Computed values

[r²SCAN+rVV10] bare Pt(111), surface Pt atom (bonded to 9 Pt, and to Cl of the adsorbate; level with the adsorbate-free surface's top heavy atom; one of 3 alike) beside the adsorbed product of the step MoO2Cl2 → MoO2Cl* + Cl*, coverage 0.94 per nm² (remark: the program warned about the relaxation's electronic state; the product may have lower forms): shortest Pt-Pt bond distance = 2.68 Å, Pt-Pt bond length (max) = 2.99 Å, Pt(surface)-Cl(adsorbate) bond distance = 2.48 Å